Calculations on an oxygen-on-nitrogen antisite in melt-quenched amorphous Si2N2O (site-averaged, E_F at the VBM, chemical potentials referenced to molecular O2 and N2) with r²SCAN (remark: the same calculation in HSE06 failed its lab check in oxides; a learned potential made the glass; a lower structure may be missing) yield a formation energy in charge state +1 of -3.00 eV, a formation energy in charge state 0 of -0.71 eV and a formation energy in charge state -1 of 0.71 eV. With r²SCAN, we obtain for nitrogen replacing oxygen in melt-quenched amorphous La2Si2O7 (site-averaged, E_F at the VBM, chemical potentials referenced to molecular N2 and O2) (remark: the same calculation in HSE06 failed its lab check; a learned potential made the glass) a formation energy in charge state +1 of 4.36 eV, a formation energy in charge state 0 of 5.39 eV and a formation energy in charge state -1 of 6.79 eV. Calculations on the fluorine interstitial in melt-quenched amorphous Hf2Si2N2O5 (site-averaged, E_F at the VBM, chemical potential referenced to molecular F2) with HSE (remark: this method failed its lab check in oxides; a learned potential made the glass) yield a formation energy in charge state -1 of -1.16 eV. With r²SCAN, we obtain for Ba on Zr's site in amorphous ZrO2 (mean over sites, Fermi level at the valence band's top, against bcc Ba and ω-Zr) (remark: the same calculation in HSE06 failed its lab check; a learned potential made the glass) a formation energy in charge state 0 of 6.77 eV, a formation energy in charge state -1 of 7.84 eV and a formation energy in charge state -2 of 8.62 eV. With r²SCAN, we obtain for Ti on Al's site in amorphous LaAlO3 (mean over sites, Fermi level at the valence band's top, against ω-Ti and fcc Al) (remark: the same calculation in HSE06 failed its lab check; a learned potential made the glass) a formation energy in charge state +1 of -2.11 eV, a formation energy in charge state 0 of 0.84 eV and a formation energy in charge state -1 of 4.72 eV.